Simulation summary

With rev-vdW-DF2, we obtain for VW2Si6 (Immm) (at 4 GPa) a mean density of states in a window of roughly ±0.2 eV centred on EF of 0.299 states/eV per atom. Calculations on iron monosilicide (FeSi) (P6_3/mmc, hexagonal) (initial structure: NiAs type) with GGA-PBEsol yield a mean density of states in a window of roughly ±0.2 eV centred on EF of 0.899 states/eV per atom, a mean magnitude of the group velocity on the Fermi surface of 3.184 10⁵ m/s, a spin polarization near the Fermi level of 13.60 % and a ΔE (vs. P213 phase) of 182.4 meV atom⁻¹. With r²SCAN, we obtain for PbSnSr8O12 (R-3, rhombohedral) a mean atomic volume of 16 Å^3/atom. Calculations on montroydite (HgO) (Pnma) (-0.75% uniaxial strain along [100]) with PBEsol+D3(BJ) (remark: doubtful: it relaxed to a cell whose proportions differ from the given one's by over 8%) yield a lowest zone-center optical phonon frequency (negative if imaginary) of 42.58 cm^-1. With r²SCAN, we obtain for BiAgCa2S4 (P2/m, monoclinic) (in the Ca2AgBiSe4 lattice) a VRH shear modulus G of 16.57 GPa, a Hill Young's modulus EH of 43.14 GPa, an isotropic Poisson ratio (VRH) of 0.301, a longitudinal sound velocity vl (polycrystalline) of 3.720 km s⁻¹ and a speed of sound (shear waves, polycrystal) of 1.983 km s⁻¹. With GGA-PBEsol, we obtain for Mg7S5Se2 (R-3m, rhombohedral) (ε_biax = -1.6% in the (0001) plane) an orientationally averaged effective hole mass (harmonic average) of 0.491 mₑ, an energy relative to the unstrained structure of 4.851 meV atom⁻¹ and an avg. in-plane stress (+ = tension) of -2.717 GPa. Calculations on W5V4Ta (P4/mmm, tetragonal) with GGA-PBEsol yield a mean atomic volume of 15 Å^3/atom. With PET-OMat-S (machine-learned potential), we obtain for kesterite Cu2ZnSnSe4 (I-4) (-1% uniaxial strain along [100]) an energy relative to the unstrained structure of 0.298 meV atom⁻¹ and a uniaxial stress (+ tensile, − compressive) of -0.387 GPa. Calculations on rhombohedral BFO with r²SCAN+rVV10 yield a maximum site-projected spin moment of 3.956 μB. Experiment gives it an ordered moment of 3.75 μB (R3c, for Fe). With mTASK, we obtain for ordered Zr1.5Ti0.5CSn (P3m1, trigonal) (+2.4% strain applied along the [11-20] axis) a mean density of states in a window of roughly ±0.2 eV centred on EF of 0.374 states/eV per atom. Calculations on lanthanum gallium oxide (LaGaO3) (Imma, orthorhombic) with GGA-PBEsol yield an elastic Debye temperature θD of 465.0 K. Calculations on CuYBaTe3 (Cmcm, orthorhombic) with r²SCAN yield an optical transition energy (median) of 4.383 eV. With r²SCAN+D3(BJ)-ATM, we obtain for C20H14N4 (P-1) (at 3 GPa) a calculated energy band gap of 1.9 eV. With GW (G0W0 from HSE06), we obtain for ordered Mg0.25Zn0.75S0.75Se0.25 (Cm, monoclinic) a calculated energy band gap of 3.9 eV. With r²SCAN+D3(BJ), we obtain for ordered AlP0.4As0.2Sb0.4 (Imm2, orthorhombic) (remark: doubtful) a CBM effective mass of 0.29 mₑ. Calculations on YKCs2Br6 (Fm-3m, cubic) (ε_biax = +1.2% in the (001) plane) with evGW0@PBEsol yield a calculated smallest direct gap of 6.775 eV.